First-principles data

| Formula | Symmetry | Case | Method | Remark | Ionization potential (IP) [eV] |
|---|---|---|---|---|---|
| Ga2SeS | P3m1, #156 | atomically thin sheet, 3 layers | HSE06@PBE | doubtful | 6.3 |
| (100)-oriented B3Al2As5 surface | C2, #5 | 8.2 Å film | r²SCAN | - | 4.8 |
| TlGaTe2 | I4/mcm | (100) surface, 12.5 Å film | LDA | - | 5.6 |
| (010)-oriented Ga2AlInP4 surface | Cm, #8 | 5.9 Å film | PBE+D3(BJ) | - | 5.6 |
| monoclinic ZrO2 | P21/c | (001) surface, 7.8 Å film | GGA-PBE | - | 7.1 |
| (010)-oriented SnMgO2 surface | P2_1/m, #11 | 3.5 Å film | HSE06+D3(BJ) | - | 5.3 |
| (101)-oriented SrBaCl4 surface | P4/mmm, #123 | 4.1 Å film | PBEsol+D3 | - | 6.8 |
| (010)-oriented Sb4Se3Te3 surface | C2/m, #12 | 8.3 Å film | LDA | - | 5.1 |